Simulation summary

formula & space group & case & functional & result \\
\hline
La3Pd4Si4 & Immm & (100) surface, ending in La3Pd4Si4 over La3Pd4Si4 & r2SCAN & work function Φ 3.7 eV \\
CaBiO3 (001) & P21/c & CaO-terminated, with CaO beneath, from the bulk band edges & HSE06 & valence band maximum below the vacuum level 4.5 eV \\
B2 FeRh & Pm-3m & (111) surface, ending in half a plane of Fe over Rh & r2SCAN & work function Φ 4.1 eV \\
TiRh4Ga3 (100) & P4/mmm & TiRh2Ga-terminated, with Rh2Ga2 beneath and, on the other side, Rh2Ga2-terminated, with TiRh2Ga beneath & r2SCAN & average surface energy 1.62 J/m2; mean direction-averaged surface stress (tensile positive) 5.4 N/m \\
Pb2CdO2ICl & Cm & - & r²SCAN+rVV10 & exfoliation energy (E_exf) 20.0 meV/Å^2; exfoliation energy 69 meV/atom; electrostatic potential step across the monolayer 0.17 eV \\
ordered Mg0.25Hg0.25Zn0.5Se (102) & I-42m & MgHgZn2Se4-terminated, with MgHgZn2Se4 beneath, from the bulk band edges & r²SCAN+rVV10 & electron affinity 4.5 eV \\
ZnCrN2 & Pna21 & Zn vacancy (V_{Zn}) diffusion, path: the easiest that leads in all three directions & r²SCAN on a learned potential's paths & 3D migration barrier 1.07 eV \\
α-technetium trichloride & - & - & r²SCAN+rVV10 & magnetization M 0.0 Bohr magnetons per atom \\